{"formula": "PrSCl", "sg": "#129", "case": "[110]–[001] shear strain: +3.6%", "xc": "PBEsol+SOC", "net magnetization [Bohr magnetons per atom]": 0.65}
{"formula": "Gd₃Pb₇", "sg": "#65", "case": "keeping the Gd₃Sn₇ lattice", "xc": "r2SCAN meta-GGA", "net magnetization [Bohr magnetons per atom]": 2.13}
{"formula": "Hf₂Pt₂Co₂ZnGa", "sg": "#115", "case": "P = 1.5 GPa", "xc": "GGA-PBEsol", "net magnetization [Bohr magnetons per atom]": 0.27}
{"formula": "Co₄AgIr", "sg": "#123", "xc": "WC", "net magnetization [Bohr magnetons per atom]": 1.08}
{"formula": "Fe2TeO6", "sg": "P42/mnm", "xc": "optB88-vdW", "net magnetization [Bohr magnetons per atom]": 0.88}
{"formula": "PuNi3-type YNi₃", "xc": "SCAN", "net magnetization [Bohr magnetons per atom]": 0.17, "expt.": "saturation moment per atom 0.04 μB"}
{"formula": "Co5CuTi6", "sg": "Cmmm", "case": "+2% biaxial strain in the (100) plane, other dimensions held", "xc": "GGA-PBEsol", "net magnetization [Bohr magnetons per atom]": 0.25}
{"formula": "RhCoHgAl", "sg": "#216", "case": "keeping the RhCoZnAl lattice", "xc": "GGA-PBEsol", "net magnetization [Bohr magnetons per atom]": 0.00}
{"formula": "CrRh₃", "sg": "#221", "case": "+3.6% strain along [111], no Poisson relaxation", "xc": "MN15-L", "remark": "doubtful", "net magnetization [Bohr magnetons per atom]": 0.53}
{"formula": "BaCoC2O6", "sg": "R-3m", "case": "spins alternating (10-11) planes", "xc": "GGA-PBEsol", "net magnetization [Bohr magnetons per atom]": 0.00}
{"formula": "ScBi₃Ru₂O₉", "sg": "#12", "case": "P = 5 GPa", "xc": "GGA-PBEsol", "net magnetization [Bohr magnetons per atom]": 0.12}
{"formula": "Ba2FeTaO6", "sg": "P4/mmm", "xc": "HSE12s", "remark": "not the ground state", "net magnetization [Bohr magnetons per atom]": 0.50}
{"formula": "CuGa₄MnSe₈", "sg": "#160", "case": "(0001) biaxial strain, ε = +1.5%", "xc": "GGA-PBEsol", "net magnetization [Bohr magnetons per atom]": 0.26}
{"formula": "CdMnSe₂", "sg": "#8", "xc": "TASK", "net magnetization [Bohr magnetons per atom]": 0.00}
{"formula": "RhCo₇", "sg": "#187", "case": "(112̄0) biaxial strain, ε = +2.4%", "xc": "GGA-PBEsol", "net magnetization [Bohr magnetons per atom]": 1.54}
{"formula": "MgCoIrSn", "sg": "#216", "case": "(110) biaxial strain, ε = +3%", "xc": "HLE17", "net magnetization [Bohr magnetons per atom]": 0.29}